DFT results

r²SCAN+rVV10 gives strontium arsenate [R-3m] a shear modulus μ of 48 GPa and an elastic modulus of 124 GPa.

r²SCAN+rVV10 predicts that the (10-1) surface of Ba2ZnO3 [C2/c] has a γ_surf of 0.8 J/m2.

r²SCAN+rVV10 predicts that BiSc4Te3 [P63/mmc] (no spin) has a ΔH_f of -1.2 eV/atom.

r2SCAN meta-GGA gives La2Pd4Cu3 (111) [Cmce] a γ_surf of 1.3 J/m2.